First-principles data

## w-aluminum nitride, Ge–H complex (Ge_Al–H_i), defect charge 0, Cs point symmetry
HSE06 at r2SCAN's lattice results
bond length H-Ge (at the defect): 1.723 Å